{"compound": "α-cristobalite SiO2(101) with 4.9 single Si-OH groups per nm²", "system": "reaction O-Mn(EtCp)* + H2O → O-Mn(OH)* + EtCpH (co-reactant's ligand exchange; following O-H* + Mn(EtCp)2 → O-Mn(EtCp)* + EtCpH; the grafted Mn is bonded to one O and one OH of the surface), 1.63 nm² supercell", "method": "HSE06-D3(BJ)//r²SCAN+rVV10", "remark": "not checked against measurements", "reactant adsorption energy (negative if bound) [eV]": -0.72, "reaction energy with both reactants and products at infinite separation [eV]": 0.19, "reaction energy from separated reactants to adsorbed products, before desorption [eV]": -0.60, "ΔE_des of the gaseous product [eV]": 0.79}
{"compound": "silicon (111) with a full monolayer of OH, one on each top-layer atom", "system": "etch step (*Si)3Si(OH) + HCl(g) → (*Si)2SiCl(OH) + *SiH (HCl breaking the Si-Si back bond), cell area 1.15 nm²", "method": "rev-vdW-DF2//r²SCAN+rVV10", "remark": "not checked against measurements; a proton is already shared or passed in the adsorbed state", "E_ads of the reactant (negative if bound) [eV]": -0.56}
{"compound": "clean Ge(111)-2×2 with adatoms", "system": "reaction SbCl3(g) → SbCl2* + Cl* (dissociative adsorption; SbCl2 goes to the Ge rest atom and Cl to the Ge adatom) at an adatom and the nearest rest atom (bare Ge and bare Ge), 1.66 nm² cell", "method": "RPBE//r²SCAN+rVV10", "remark": "not checked against measurements", "reactant adsorption energy (negative if bound) [eV]": 0.04, "E_rxn (product vs. separated reactants) [eV]": -0.65}
{"compound": "(0001) surface of β-Si3N4 covered with NH2 (6.0 nm⁻²) and NH (6.0 nm⁻²)", "system": "reaction N-H* + B(NMe2)3 → N-B(NMe2)2* + HNMe2 (first ligand exchange), cell area 1.50 nm²", "method": "HSE06-D3(BJ)//r²SCAN+rVV10 with a ωB97M-V cluster correction", "remark": "not checked against measurements", "E_ads before reaction (negative = bound) [eV]": -0.78, "E_rxn (non-interacting reactants to non-interacting products) [eV]": -0.09, "reaction energy from isolated reactants to adsorbed products (before desorption) [eV]": -0.45, "energy required to desorb the gaseous product [eV]": 0.36}